Calculated properties

According to RPBE on rescaled r2SCAN geometries, decohesion at a (100) layer of silicon atoms substituting for molybdenum in molybdenum [Im-3m] (2.52 Si per nm² or 1 per 4 primitive cells of the plane, neutral cell, cut between atomic planes 1.58 Å apart) (remark: not checked against measurements; may be of another magnetic state) has a relaxed cleavage energy (sum over both faces) of 5.47 J m⁻².

At the ωB97M-V/SMD//B3LYP-D4 level, the scission of the Si-N bond of Si(NH2)(OH)2-NHSiH3 (a Si3N4 model cluster) by H2F3⁻ in aqueous solution (3 further explicit waters, etchant at 1 mol/L, associative path) (remark: this method missed its lab check) shows a ΔG of the reactant complex vs. separated reactants (25 °C) of -0.5 kJ/mol, an activation free energy from the separated reactants to the first transition state (Si–F bond formation) at 25 °C of 8.7 kJ/mol, a free-energy difference at 25 °C (first intermediate, an adduct, minus separated reactants) of -44.2 kJ/mol, a G(TS2) − G(separated reactants) for H transfer at 25 °C of -3.5 kJ/mol, a relative free energy at 25 °C of the adduct formed as the second intermediate, with the sum of the isolated reactants set to zero of -34.7 kJ/mol and a Gibbs free energy of TS3 (Si-N bond cleavage) relative to the separated reactants at 25 °C of -5.5 kJ/mol.

According to r2SCAN on HSE06 geometries, the Ga–Cu complex (Ga_Al–Cu_i) in α-aluminum oxide [R-3c] (charge +3, spin 1, about C1 symmetry, nucleus: Cu with 6 O at 1.90 to 1.92 Å and 1 Al at 2.28 Å, part of the defect and with the most spin) (remark: transition-metal guests' couplings missed their lab check; much of the isotropic part may be the PAW potential's error; the orbital term is left out, and may be large) has an A_iso(⁶³Cu) of -249 MHz.

According to r2SCAN+rVV10, the ligand transfer F* + BCl3 → Cl* + BFCl2, which hands Cl to a top Mg atom (originally bonded to 5 F) on MgF2 (110) surface (1.58 nm² cell) (remark: not checked against measurements; the ligand ends on another atom) has a ΔE_reaction, most strongly bound state found to noninteracting products of 0.99 eV.